Computed values

crystal, symmetry, case, measured, theory, remark, result
Pt-Sn compound Pt3Sn, P6_3/mmc, "(0001) slab, thickness t = 9.2 Å", -, vdW-DF2, -, electron work function 5.23 eV
anatase TiO2, I41/amd, "Au substituting for Ti, 1 in 10", "undoped TiO2 (anatase, I41/amd): band gap 3.2 eV (bulk value)", HLE17, doubtful, calculated maximum bandgap in the neighbourhood of the Fermi energy 0.610 eV
L12 Fe3Ga, -, "Zn_Fe, 1 out of 24", -, HSE12, -, electronic density of states near the Fermi level (within about 0.4 eV) 0.294 states/eV per atom; spin polarization near the Fermi level -12.38 %; total spin moment ms of the cell 65.06 μ_B; largest atomic spin magnetic moment 3.141 μ_B
ordered Zn2Si0.5Ge0.5O4, I-4, -, -, r2SCAN, -, threshold energy for strong absorption (10 per micrometer) 4.412 eV; R at 589 nm 9.078 %; index of refraction n for 589 nm light 1.863; imaginary part of the refractive index at 589 nm 0.000; index of refraction n for 193 nm light 1.925; imaginary part of the refractive index at 193 nm 0.320